DFT results

Q: What does r2SCAN give for Y replacing Sc (Y_Sc) in rock-salt scandium monosulphide (sublattice concentration 1/27)?
A: The cell length a is 5.222 angstrom, the mean dopant-site bond length (CN = 6) is 2.687 angstrom and the atomic volume change ΔΩ/Ω_0 is 0.759 %.

Q: What does PET-OMat-S (machine-learned potential) give for Ge₆Si₅C (Cm, monoclinic)?
A: The compression modulus is 78 GPa.

Task: estimate the vdW-DF-cx result for Ge2SnCl8 (C2/m).
Answer: volume 26.0 Å3/atom

Q: What does v2-sregTM give for Pd₄CuIn (C2/m, monoclinic)?
A: The density of states N(E) averaged over approximately E_F ± 0.2 eV is 0.420 states/eV per atom.

Task: estimate the r2SCAN+D3(BJ)-ATM+SOC result for Hf replacing Sc (Hf_Sc) in ScAg₂Sb (P4/mmm, tetragonal) (sublattice concentration 1/8).
Answer: energy of substitution 1.04 eV

Task: estimate the HSE06 result for As substituting for Sb in Cs2AuSb (Cmcm) (1 in 8) (remark: doubtful: it includes the strain energy of another functional's geometry).
Answer: energy of substitution 0.13 eV

Task: estimate the r2SCAN result for F replacing O (F_O) (6-fold site) in Cs₂CaCd₂O₄ (C2/m, monoclinic) (sublattice concentration 1/12).
Answer: cell length a 13.75 angstrom, lattice parameter b 3.750 angstrom, length of lattice vector c 9.500 angstrom, average distance from the dopant site to its nearest neighbor 2.398 angstrom and atomic volume change ΔΩ/Ω_0 1.316 %

Task: estimate the PBEsol result for the CaCuBi (101̄0) surface (P6₃mc, hexagonal) (8.0 Å thick layer).
Answer: IP 3.87 eV

Q: What does PBEsol give for a neutral C-site vacancy (V_C) (site 1 of 2) in Ti₅C₄O (R3̄m, rhombohedral) (40-atom supercell)?
A: The density of states N(E) averaged over approximately E_F ± 0.4 eV is 0.340 states/eV per atom.

Q: What does GAM give for Cl replacing S (Cl_S) (6-fold site) in Ta₃S₄ (P6₃/m, hexagonal) (sublattice concentration 1/16)?
A: The energy of substitution is 1.30 eV.

Task: estimate the r2SCAN result for the (110) surface of Ni3Te2Se4 (C2/m) (3.6 Å film).
Answer: mean nearest-neighbour distance 2.311 angstrom, distance between the top and bottom atomic planes of the slab 2.525 angstrom and shortest interatomic contact 2.243 angstrom

Task: estimate the PBEsol result for a neutral Y interstitial in Y8InSn5 (I-4) (28-atom cell, from the pure elements).
Answer: E_form 2.37 eV